{"compound": "monoclinic hafnium dioxide", "system": "Rh_Hf defect, net spin 0 μB at charge -3 and 1 μB at charge -4, in a metastable form at charge -3", "method": "DD-r2SCAN + one-dimensional multiphonon theory with HSE06 coupling", "remark": "a lower electronic state was found; one charge is never the lowest (negative U); the repulsion is overstated; depends on where the coupling is taken; such values missed their lab check badly, and real capture can be far faster", "electron capture cross section by direct multiphonon emission at 300 K for the defect in charge state -3 [cm²]": 1.5e-21}
{"compound": "diamond cubic Si", "space_group": "Fd-3m", "system": "Ag on Si's site next to interstitial H, net spin 2 μB at charge 0 and 1 μB at charge -1", "method": "HISS + one-dimensional multiphonon theory with HSE06 coupling", "remark": "the spin is unsure; from an extrapolated curve; such values missed their lab check badly, and real capture can be far faster", "electron capture cross section by direct multiphonon emission at 300 K for the defect in charge state 0 [cm²]": 6.9e-19}
{"compound": "gallium(III) nitride", "system": "Co_Ga defect, net spin 5 μB at charge +1 and 4 μB at charge 0", "method": "HISS + one-dimensional multiphonon theory with HSE06 coupling", "remark": "such values missed their lab check badly, and real capture can be far faster", "hole capture cross section by direct multiphonon emission at 300 K for the defect in charge state 0 [cm²]": 2.3e-18}
{"compound": "β-Si3N4", "space_group": "P63/m", "system": "vacancy of N next to a vacancy of Si, on the N site with 3 Si neighbours at a mean 1.74 Å, net spin 0 μB at charge -1 and 1 μB at charge -2, in a metastable form at charge -2", "method": "DD-r2SCAN + one-dimensional multiphonon theory with HSE06 coupling", "remark": "a lower electronic state was found; one charge is never the lowest (negative U); one vibration describes it poorly; the carrier changes its orbital on the way; near or past the s-wave limit, so it only shows fast capture; such values missed their lab check badly, and real capture can be far faster", "hole capture cross section by direct multiphonon emission at 300 K for the defect in charge state -2 [cm²]": 3.7e-14}
{"compound": "4H-silicon carbide", "space_group": "No. 186", "system": "(V_C–V_C) defect complex, on the hexagonal site of C and the quasi-cubic site of C, net spin 0 μB at charge +2 and 1 μB at charge +1", "method": "HISS + one-dimensional multiphonon theory with HSE06 coupling", "remark": "from an extrapolated curve; other routes probably dominate; such values missed their lab check badly, and real capture can be far faster", "electron capture cross section by direct multiphonon emission at 300 K for the defect in charge state +2 [cm²]": 1.1e-21}